DFT results

[r²SCAN+rVV10] LuNiAl2 in Cmcm, no. 63: volume = 16.6 Å³/atom